Crystal	Symmetry	Method	V/N [Å³ per atom]
Y2ScHfN4	P2/m	DFT-r2SCAN	12.9
Ag₁₇Sr₂	R3̄m, no. 166	DFT-r2SCAN	20.0
Ba₂B₂O₅	Immm, no. 71	DFT-r2SCAN	17.9
Pa₂PN₅	C2/c, no. 15	DFT-r2SCAN	13.6